Simulation summary

Crystal & Symmetry & Functional & Result \\
\hline
Mg2 Pt4 Si3 & No. 64 & r2SCAN meta-GGA & mean Bader basin volume (Mg) 5.8 Å³; mean Bader basin volume (Pt) 24.2 Å³; mean Bader basin volume (Si) 10.7 Å³ \\
TmAgHfS4 & Imma & r2SCAN meta-GGA & mean Bader basin volume (Ag) 22.7 Å³; mean Bader basin volume (Tm) 14.3 Å³; mean Bader basin volume (Hf) 12.4 Å³; mean Bader basin volume (S) 27.9 Å³ \\
Sc1 Y3 & No. 59 & r2SCAN meta-GGA & mean Bader basin volume (Y) 30.2 Å³; mean Bader basin volume (Sc) 35.3 Å³ \\
NiCuP & F-43m & r2SCAN meta-GGA & mean Bader basin volume (Ni) 11.5 Å³; mean Bader basin volume (Cu) 11.1 Å³; mean Bader basin volume (P) 14.9 Å³ \\
O6 Se2 Te1 & No. 146 & r²SCAN+rVV10 & mean Bader basin volume (Te) 13.8 Å³; mean Bader basin volume (Se) 15.5 Å³; mean Bader basin volume (O) 15.4 Å³ \\
PuMn2Si2 & I4/mmm & r2SCAN meta-GGA & mean Bader basin volume (Pu) 20.4 Å³; mean Bader basin volume (Mn) 13.3 Å³; mean Bader basin volume (Si) 18.8 Å³ \\
Bi3 Mg1 & No. 44 & r²SCAN+rVV10 & mean Bader basin volume (Mg) 8.2 Å³; mean Bader basin volume (Bi) 37.3 Å³ \\
TiNiRuGa & F-43m & r2SCAN meta-GGA & mean Bader basin volume (Ti) 9.2 Å³; mean Bader basin volume (Ni) 13.2 Å³; mean Bader basin volume (Ru) 18.3 Å³; mean Bader basin volume (Ga) 12.5 Å³ \\